1. (NS2Cl4)2(SO4) [P1]: r²SCAN+D3 formation energy -0.34 eV/atom
2. Te3S9 [R3]: r²SCAN+rVV10 volume per atom 28.2 A^3/atom
3. silver titanium bromide Ag2TiBr6 [P-31m], start: r²SCAN: G0W0@r²SCAN minimum direct band gap E_g (G0W0 on r2SCAN) 1.87 eV, offset of the smallest direct gap above the band gap in G0W0 starting from r2SCAN 0.14 eV
4. Ca5Rh9Si4 [P-6m2]: r2SCAN meta-GGA formation energy -0.81 eV/atom
5. beta-WB [Cmcm]: r2SCAN meta-GGA calculated bandgap energy 0.00 eV [experimental value: band gap 0 eV (β, orthorhombic Bf CrB-type, metallic, no gap)]
6. lutetium manganese carbide LuMn2C2 [P-3m1]: r2SCAN meta-GGA magnetic moment per atom 0.00 μB per atom
7. scandium rhenium fluoride ScReF7 [I4mm]: r²SCAN+rVV10 D_calc 4.96 g/cm^3, crystal binding energy relative to isolated atoms 5.10 eV/atom
8. Z-phase CrTaN [P4/nmm]: r2SCAN meta-GGA D_calc 12.31 g/cm^3, E_hull (compound itself excluded from the hull) 84 meV per atom, crystal binding energy relative to isolated atoms 6.23 eV/atom, DOS at E_F 0.32 per eV per atom